1. Ga2InPSb2 in I-4m2, No. 119: DFT (PBEsol) formation enthalpy -0.11 eV atom⁻¹